First-principles data

| crystal | space group | system | functional | remark | result |
|---|---|---|---|---|---|
| gaseous SCl3 | - | name: sulfur trichloride | ωB97M-V//ωB97X-D3(BJ) | - | ΔE for cation relaxation from the neutral equilibrium structure -1.64 eV; ΔE$_{relax}$ (anion, neutral geometry → anion geometry) -1.12 eV |
| the reaction Ir(EtCp)(cod)* + O* → Ir(cod)* + cyclo[C(CH2CH3)(O)CHCHCHCH]* on Ir(111) precovered with 5.0 O per nm² | - | 1.61 nm² cell, cod: 1,5-cyclooctadiene | harmonic transition-state theory on RPBE//rev-vdW-DF2 | only an estimate, as no saddle converged; may be too fast, as any rise to the separated fragments isn't counted; DFT didn't follow the whole path | base-10 logarithm of the per-site forward rate constant in s⁻¹ at 200 °C and unit coverages -11.6; base-10 logarithm of the per-site forward rate constant in s⁻¹ at 300 °C and unit coverages -7.3; base-10 logarithm of the per-site forward rate constant in s⁻¹ at 400 °C and unit coverages -4.3 |
| alpha-quartz SiO2 | P3221 | Ir on Si's site, charge +1 | r2SCAN | - | Bader effective charge of an individual O atom at a distance of 3.5 Å from the defect center -1.61 e; O Bader charge (mean of 2 atoms, 3.6 Å from defect centre) -1.61 e; Bader effective charge of an individual O atom at a distance of 3.7 Å from the defect center -1.62 e; Bader effective charge of an individual O atom at a distance of 3.9 Å from the defect center -1.61 e |
| a Si dangling bond (backed by three O) near the interface of SiO2 on Si0.75Ge0.25(001) strained to Si | - | 3.6 Å into the amorphous SiO2 from interface 2, total charge 0, reaction: Si-F + H2O → Si-OH + HF | r2SCAN | one path at one site in one model; not checked against measurements | E$_a$,fwd 1.28 eV |
| amorphous InGaZnO4 | - | Zn atom (bonded to 4 O; 3.60 Å from the defect) at an O vacancy (charge 0; the missing O was bonded to 2 In and 2 Zn; nearest metals In at 1.7 Å, Zn at 1.8 Å, In at 2.4 Å, Ga at 3.0 Å and Zn at 3.5 Å) | r2SCAN | such values missed their lab check; a learned potential made the glass; includes a lasting rearrangement of the glass | ⁶⁷Zn NQCC (C_Q) 11.4 MHz; asymmetry parameter of the nuclear quadrupole interaction 0.81 |
| Au on Ti's site in amorphous TiSi | - | mean over sites | RPBE on r2SCAN geometries | not checked against measurements; a learned potential made the glass | E$_{sub}$ with μ_Au and μ_Ti set to the bulk elements 1.26 eV |
| Σ33 (714)[11-2] symmetric tilt grain boundary in rock-salt TiN | - | - | PBEsol + Landauer transport | the same calculation in r2SCAN missed its lab check on pure metals' clean boundaries | specific resistance 1.12 fΩ m²; mean probability of electron backscattering at the interface 58.3 %; Landauer conductance per unit area 0.5180 ×10¹⁵ S/m² |
| wurtzite CoO(0001) with 5.7 bridging OH per nm² (a model of cobalt's native oxide) | - | MoCl5 adsorbed on a full inhibitor layer of acetylacetone (enol) (bound by Hacac + OH* → C5H7O2* + H2O; 2.8 per nm²), 1.40 nm² cell, gas at 10 Pa | transition-state theory on r2SCAN+rVV10 | not checked against measurements; a surface atom is drawn up, over an unknown barrier; with estimated vibrations | lg θ$_{eq}$ for molecular adsorption at 400 °C, with no reactions considered 0.0 |
| Si(001)-(2×1):H with one Ge atom in the nearest like top-layer position not directly bonded to the reaction site, which is itself not part of the H coverage | - | reaction Si2H6(g) → SiH3* + SiH3* (dissociative adsorption) at the two atoms of one dimer (bare Si and bare Si), 2.36 nm² cell | transition-state theory on HSE06-D3(BJ)//r2SCAN+rVV10 | r2SCAN+rVV10 missed its lab check on barriers | common logarithm of the barrier-crossing frequency per free site, in s⁻¹, from the gas at 1 Torr and 400 °C 3.0; common logarithm of the barrier-crossing frequency per free site, in s⁻¹, from the gas at 1 Torr and 600 °C 2.8; common logarithm of the barrier-crossing frequency per free site, in s⁻¹, from the gas at 1 Torr and 800 °C 2.6; common logarithm of the barrier-crossing frequency per free site, in s⁻¹, from the gas at 1 Torr and 1000 °C 2.6; log10 of the rate constant in s⁻¹ from the adsorbed state at 400 °C 9.5; log10 of the rate constant in s⁻¹ from the adsorbed state at 600 °C 10.0 |
| product complex for the gas-phase ligand-exchange reaction Al(CH$_3$)$_2$Cl + SiCl$_4$ → Al(CH$_3$)Cl$_2$ + SiCl$_3$CH$_3$ | - | singlet | ωB97X-D3(BJ) | - | scissile Al–C bond distance 3.84 angstrom; MBO of the Al–C bond that breaks in the reaction 0.00; scissile Si–Cl bond distance 3.75 angstrom; MBO of the Si–Cl bond that breaks in the reaction 0.02; aluminum–chlorine distance for the bond that the reaction forms 2.12 angstrom; Al-Cl MBO (bond formed on reaction) 1.11 |
| uncovered (0001) surface of beta-phase Si$_3$N$_4$ | - | etch step SF4(g) → 3 F (each on 1 Si) + SF (on 1 N), with the surface's Si-N parted (SF4 breaking its S-F bond), 1.50 nm² cell | HSE06-D3(BJ)//r2SCAN+rVV10 | not checked against measurements; the surface is metastable, as it has a lower form | reaction energy from separated reactants to product -8.25 eV |
| detachment of acac from SiH$_2$ in SiH$_2$OC(CH$_3$)(CHC(CH$_3$)(O))* on Ru(0001), with both fragments remaining adsorbed | - | acac: acetylacetonate | rev-vdW-DF2 | - | TS O···Si distance (bond cleavage) 2.42 angstrom; magnitude of the TS imaginary frequency with the slab atoms held fixed 150 cm-1; net charge on the adsorbate at the saddle point (Bader partitioning) -0.31 e; zero-point energy correction to the forward activation energy -0.06 eV |
| SiPh(OMe)3 adsorbed on bare Cu2O(111) | - | coverage 0.81 per nm², intact | r2SCAN+rVV10 | not checked against measurements; the surface is metastable, as it has a lower form | adsorption energy, negative when adsorption is favourable -2.48 eV |
| clean Cu(111) surface | - | surface Cu atom (bonded to 9 Cu, and to Cl of the adsorbate; level with the adsorbate-free surface's top heavy atom; one of 7 alike) beside the adsorbed product of the step MoCl5 → MoCl4* + Cl*, coverage 1.14 per nm² | r2SCAN+rVV10 | the product may have lower forms | shortest Cu–Cu bond length 2.48 angstrom; d$_{max}$(Cu–Cu) 2.56 angstrom; interatomic distance of the Cu-Cl bond (substrate to adsorbate) 2.36 angstrom |
| RP-phase Ba$_2$ZrO$_4$ | - | (001) film at +2% biaxial strain, space group P42/ncm, the ideal Ruddlesden-Popper cell's axes a ≤ b | PBEsol on r2SCAN+rVV10 geometries | not checked against measurements | mean Born dynamical charge of barium in the a direction 2.50 e; mean Ba BEC along b 2.50 e; mean Ba Born charge Z* parallel to the c axis 3.05 e; mean Born dynamical charge of zirconium in the a direction 5.78 e; mean Zr BEC along b 5.78 e; mean Zr Born charge Z* parallel to the c axis 5.32 e |
| initially clean Ge(100)-p(2×2) with buckled dimers after adsorption of 4.7 Br atoms per nm² | - | removal of one surface atom as GeBr2(g), 1.28 nm² cell | RPBE//r2SCAN+rVV10 | not checked against measurements; an upper bound | energy cost of removal at the easiest site found, with any ligands abstracted from the surface 1.72 eV |
| gaseous MoCl(NCMe)2⁻ | - | triplet, rearranged, anion of: bis(acetonitrile)chloromolybdenum | ωB97X-D3(BJ) | - | zero-point energy correction 2.610 eV |
| the gas-phase addition MoOCl3 + BH3 → MoH(BH2O)Cl3 | - | - | transition-state theory with Eckart tunneling on r2SCAN-D4//ωB97X-D3(BJ) | not checked against measurements; part of the path wasn't followed, so the barrier may be higher; overstated, as the saddle lies below the reactants; may be far slower at low pressure | log10 k$_{HPL}$ at 100 °C (k in cm³/molecule/s) -11.1; log10 k$_{HPL}$ at 200 °C (k in cm³/molecule/s) -11.7; log10 k$_{HPL}$ at 300 °C (k in cm³/molecule/s) -12.0; log10 k$_{HPL}$ at 400 °C (k in cm³/molecule/s) -12.2 |
| WSi2 | I4/mmm | In migration by the vacancy mechanism, on Si's site, paired with a vacancy of Si, rich limits set by the pure elements or spontaneous vacancies, ignoring other compounds | RPBE on r2SCAN geometries | the same calculation in r2SCAN missed its lab check; may not be converged with the cell's size; diffusion in real samples may be far faster | E$_a$ for diffusion, equilibrium c$_v$, W-rich 1.95 eV; E$_a$ for diffusion, equilibrium c$_v$, Si-rich 2.41 eV |
| dissociative electron attachment to gas-phase Ni(CO)$_2$(N$_2$) producing Ni(CO)(N$_2$)⁻ and CO | - | - | B2GP-PLYP-D3(BJ)//ωB97X-D3(BJ) | not checked against measurements; the double hybrid and the other functionals disagree; spin-contaminated | reaction threshold energy from thermochemistry at 0 K 3.24 eV |
| isolated neutral Y–I atom pair | - | lowest electronic state found, classical scattering by the repulsive part of the potential, by centre-of-mass energy | scalar-relativistic ωB97M-V | not checked against measurements | momentum transfer cross-section σ$_{mt}$ at a collision energy of 100 eV 5.91 Å²; momentum transfer cross-section σ$_{mt}$ at a collision energy of 300 eV 3.57 Å²; momentum transfer cross-section σ$_{mt}$ at a collision energy of 1000 eV 1.90 Å²; momentum transfer cross-section σ$_{mt}$ at a collision energy of 3000 eV 1.01 Å² |
| gas-phase oxygen transfer MoO2(acac)2 + CO → MoO(acac)2 + CO2 | - | acac: acetylacetonate | ωB97X-D3(BJ) | spin-contaminated | ΔS‡(298 K, 1 bar) relative to separated reactants on the singlet surface -147.2 J/(mol K); change in zero-point energy on going from the free reactants to the singlet transition state 1.4 kJ mol⁻¹ |
| second intermediate in the aqueous cleavage of the Si-N bond of Si(NH2)2-NH in the ring Si(NH2)2NH(SiH2NH) (a cluster model of silicon nitride) by HF | - | 3 further explicit waters, etchant at 1 mol/L, associative path; at this point: adduct | B3LYP-D4/C-PCM | - | interatomic distance r(Si-N) for the bond to the departing group 2.124 angstrom; length of the new Si-F bond 1.677 angstrom; angle subtended at the central atom by the added group and the leaving group 173 ° |
| reaction CH$_3$CC* + O* → CH$_2$CC* + OH* on the Co(0001) surface | - | - | optB88-vdW//rev-vdW-DF2 | the same calculation in rev-vdW-DF2 missed its lab check | ΔE‡ from the separately adsorbed reactants 1.38 eV |